{"formula": "Ru4PdSi5", "sg": "P4/mmm", "xc": "DFT-PBEsol", "lowest Γ-point phonon frequency excluding acoustic modes (imaginary reported as negative) [cm-1]": 58.04}
{"formula": "GaZnCu2Te4", "sg": "I-42m", "xc": "DFT-PBEsol", "density of states within about 0.4 eV of the Fermi energy [states/eV per atom]": 0.422}
{"formula": "ZnRh3Nb2", "sg": "P4/mmm", "case": "neutral Nb vacancy (V_Nb), 24 atoms/cell", "xc": "DFT-HSE06", "density of states within about 0.4 eV of the Fermi energy [states/eV per atom]": 0.494}
{"formula": "Ga2Pd3Mg3", "sg": "Cmcm", "xc": "DFT-r2SCAN", "volume [Å³ per atom]": 17}
{"formula": "NiAs-type CuSn", "case": "substitutional Ti on the Sn site (Ti_Sn), 1/16 substitution", "xc": "DFT (LDA)", "remark": "doubtful: it includes the strain energy of another functional's geometry", "ΔE_sub [eV]": 1.1}
{"formula": "Ga2InAsSb2", "sg": "Pm", "case": "neutral In vacancy (V_In) (next to 1 As and 3 Sb), vs. pure elements, 24 atoms/cell", "xc": "PET-OMat-S (machine-learned potential)", "energy of formation [eV]": 2.0}
{"formula": "ordered Sc0.25Ga0.375Al0.375N", "sg": "Pm", "case": "neutral N vacancy (V_N) (next to 1 Al and 3 Sc), vs. pure elements, 32 atoms/cell", "xc": "DFT-PBEsol", "energy of formation [eV]": 4.5}
{"formula": "WTa2Zr2C5", "sg": "C2/m", "xc": "DFT-PBEsol", "volume [Å³ per atom]": 11}
{"formula": "Al3TiSc4", "sg": "P4/mmm", "case": "substitutional Hf on the Sc site (Hf_Sc), 1/16 substitution", "xc": "DFT-PBEsol", "ΔE_sub [eV]": 0.2}
{"formula": "NbTa4Hf3C8", "sg": "P2/m", "case": "substitutional Sc on the Ta site (Sc_Ta) (site 1 of 3), 1/8 substitution", "xc": "DFT-PBEsol", "density of states within about 0.4 eV of the Fermi energy [states/eV per atom]": 0.258}
{"formula": "ZnNiCoTi (110) surface", "sg": "F-43m", "case": "slab thickness = 6.1 Å", "xc": "DFT-HSE06", "remark": "doubtful: it includes the strain energy of another functional's geometry", "surface energy σ [J m-2]": 2.1}
{"formula": "Mg3Zn2Sn", "sg": "P4/mmm", "case": "(110) surface, 9.4 Å film", "xc": "DFT-HSE06", "theoretical band-gap energy [eV]": 0.0}